Within GGA-PBEsol, cubic PaGe in Fm-3m, cubic is found to have a ρ(300 K) of 15 micro-ohm cm.
Within r²SCAN, tetragonal NaAlSn in P4/nmm, tetragonal is found to have a ρ(300 K) of 81 micro-ohm cm.
Within GGA-PBEsol, cubic LaAu5 in F-43m, cubic is found to have a ρ(300 K) of 46 micro-ohm cm.
Within r²SCAN, orthorhombic TiNbB2 in Amm2, orthorhombic is found to have a ρ(300 K) of 14 micro-ohm cm.
B1 lutetium monosulfide was studied in GGA-PBEsol, where its ρ(300 K) equals 20 micro-ohm cm.
Within r²SCAN, tetragonal La2ThIn in P4/mmm, tetragonal is found to have a ρ(300 K) of 127 micro-ohm cm.
Within r²SCAN, tetragonal PdTl2 in I4/mcm, tetragonal is found to have a ρ(300 K) of 30 micro-ohm cm.
trigonal Cu2Al3 in P-3m1, trigonal was studied in GGA-PBEsol, where its ρ(300 K) equals 7 micro-ohm cm.
NaTaB4 in P6/mmm was studied in GGA-PBEsol, where its ρ(300 K) equals 9 micro-ohm cm.
Within GGA-PBEsol, tetragonal Ru2GaAl2 in I4/mmm, tetragonal is found to have a ρ(300 K) of 11 micro-ohm cm.
Within r²SCAN, tetragonal CaRhGeH in P4/nmm, tetragonal is found to have a ρ(300 K) of 21 micro-ohm cm.
Within GGA-PBEsol, tetragonal HfZnAl2 in P4/mmm, tetragonal is found to have a ρ(300 K) of 6 micro-ohm cm.
tetragonal Pt4Be3 in I4/mmm, tetragonal was studied in r²SCAN, where its ρ(300 K) equals 7 micro-ohm cm.
Within r²SCAN, hexagonal ThIrSn in P-62m, hexagonal is found to have a ρ(300 K) of 45 micro-ohm cm.
tetragonal LaRuSiH in P4/nmm, tetragonal was studied in GGA-PBEsol, where its ρ(300 K) equals 49 micro-ohm cm.
Within r²SCAN, AcB6 in Pm-3m is found to have a ρ(300 K) of 5 micro-ohm cm.
Pt2HfAl in P63/mmc was studied in GGA-PBEsol, where its ρ(300 K) equals 21 micro-ohm cm.
Within GGA-PBEsol, hexagonal Ti2InB in P63/mmc, hexagonal is found to have a ρ(300 K) of 22 micro-ohm cm.
Within r²SCAN, hexagonal YHg3 in P63/mmc, hexagonal is found to have a ρ(300 K) of 27 micro-ohm cm.
Within GGA-PBEsol, tetragonal LiPdH in P4/mmm, tetragonal is found to have a ρ(300 K) of 4 micro-ohm cm.
Within r²SCAN, orthorhombic ScNbB4 in Pmmm, orthorhombic is found to have a ρ(300 K) of 9 micro-ohm cm.
ScBe4P4 in P-3m1 was studied in r²SCAN, where its ρ(300 K) equals 44 micro-ohm cm.
Within r²SCAN, RbIrP in P4/nmm is found to have a ρ(300 K) of 26 micro-ohm cm.
orthorhombic CoNiSiP in Pmc21, orthorhombic was studied in r²SCAN, where its ρ(300 K) equals 20 micro-ohm cm.